Calculations on Hf replacing Ta (Hf(Ta)) in TaZn2Al5 [C2/m, no. 12] (substitution level 1/4) with TM yield a density of states within about 0.4 eV of the Fermi level of 0.365 states/eV per atom.
Calculations on Zr7TaCo2Ni2 [Cmm2, no. 35] with MACE-MPA-0 (machine-learned potential) yield a transverse speed of sound in a polycrystal of 2.076 km/s and an elastic Debye temperature of 265.8 K.
Calculations on LaMnSbO6(11-20) surface [P312, no. 149] (film thickness 7.7 Å) with HISS yield a net moment of 0.3 μB/atom.
Calculations on the (100) surface of BaIr2As2 [I4/mmm] (6.1 Å film) with DFT (LDA) yield a work function of 4.2 eV.
Calculations on Fr2TaCl6(1 1 1) surface [Fm-3m, no. 225] (film thickness 12.0 Å) with DFT (r2SCAN) yield a work function of 3.1 eV.
With vdW-DF-cx, we obtain for the (100) surface of Au2In [Cmc21] (8.8 Å film) (remark: doubtful: the cells may differ in a second way, such as a distortion that only some of them made, so their differences needn't come from the stated change) a work function of 4.3 eV.
With r²SCAN+rVV10, we obtain for CrRh(1 1 0) surface [P4/mmm, no. 123] (film thickness 9.2 Å) a net moment of 1.7 μB/atom.
Calculations on a 2D slab of TaMoSe4 [Pm, no. 6] (2 ML) with DFT (LDA) (remark: doubtful) yield a work function of 5.9 eV.
Calculations on La replacing Hf (La(Hf)) (site 2 of 2) in HfSnO4 [Pmmm, no. 47] (substitution level 1/4) with DFT (r2SCAN) (remark: doubtful: the moment doesn't fit the electron count, so bands are partly filled on this k-mesh) yield a net spin moment of the cell of 0.814 μB and a largest spin moment on one atom of 0.146 μB.
Calculations on the (010) surface of Cd3SeTe2 [Cc] (6.7 Å film) with DFT (r2SCAN) yield an ionization energy of 5.5 eV.
Calculations on a 2D slab of Cr3CoTe8 [C2/m, no. 12] (2 ML) with r²SCAN+rVV10 yield a work function of 5.3 eV.
With DFT (PBEsol), we obtain for the (010) surface of MgCd2Te3 [Cc] (13.7 Å film) an ionization energy of 5.4 eV.
Calculations on Al substituting for Mg in Mg4Pd3In [P4/mmm] (1 in 16) with hybrid DFT (HSE06) yield a density of states within about 0.4 eV of the Fermi level of 0.288 states/eV per atom.
Calculations on InAlPAs [P2221] with r²SCAN0 yield a volume of 24 Å³/atom.
Calculations on SrSn2Te3(0 1 0) surface [C2/m, no. 12] (film thickness 13.7 Å) with r²SCAN+SOC yield a surface energy of 0.4 J/m2.
With DFT (PBEsol), we obtain for neutral antisite Cu on the Si sublattice (Cu(Si)) in Cu2SiSe4 [I-42m, no. 121] (35 atoms per supercell, pure elements as reference) a defect formation energy of 1.9 eV.
With DFT (PBEsol), we obtain for Sc5IrNi4 [P4/mmm] an elastic constant C33 of 179.0 GPa, an elastic constant C44 of 58.43 GPa, a Poisson's ratio (Hill average) of 0.323, a longitudinal speed of sound in a polycrystal of 5.326 km/s, a transverse speed of sound in a polycrystal of 2.723 km/s and an elastic Debye temperature of 364.7 K.
Calculations on a neutral Si-on-Pd antisite (5-fold site) in Sr2Pd3AlSi4 [P-4m2] (30-atom cell) with DFT (r2SCAN) yield a mean outward shift of the defect site's first shell of neighbours of -0.049 Å and a largest shift of a host atom of 0.152 Å.
With r²SCAN-L, we obtain for the neutral P vacancy (V(P)) (site 2 of 4) in HfZr3P4 [P3m1, no. 156] (periodic cell with 32 atoms) a density of states within about 0.4 eV of the Fermi level of 0.378 states/eV per atom.
Calculations on the neutral Si vacancy (V(Si)) in BaZnAlSi2 [I-4m2, no. 119] (25 atoms per supercell, pure elements as reference) with optPBE-vdW (remark: doubtful: it includes the strain energy of another functional's geometry) yield a defect formation energy of 0.8 eV.
With DFT (r2SCAN), we obtain for double perovskite Ca2FeMoO6(0 1 0) surface (film thickness 8.3 Å) (remark: doubtful: it includes the strain energy of another functional's geometry) a surface energy of 1.3 J/m2.
With DD-RSH-CAM, we obtain for a neutral K vacancy in KC2N2I [C2/m] (24-atom cell) (remark: doubtful: a hybrid seldom loses a moment, so this one has probably kept a false state from its start) a calculated widest gap near the Fermi level of 6.921 eV, a calculated gap between filled and empty levels of 0.000 eV, a net spin moment of the cell of 0.000 μB and a largest spin moment on one atom of 0.141 μB.
Calculations on NaPdPS4 [Fmmm, no. 69] with DFT (r2SCAN) yield a lattice constant a of 10.36 Å, a lattice constant b of 10.36 Å and a lattice constant c of 12.35 Å.
Calculations on Cr substituting for Zn in LiNbO3-type ZnTiO3 [R3c] (1 in 8) with DFT (r2SCAN) yield a lattice constant a of 5.077 Å, a lattice constant c of 13.76 Å, a mean distance from the doped site to its 6 nearest neighbours of 2.005 Å and a change in volume per atom of -0.198 %.